DFT results

## Sc4NiAlSi4 in Amm2, non-spin-polarized
DFT-r2SCAN results
V/N: 17 Å3/atom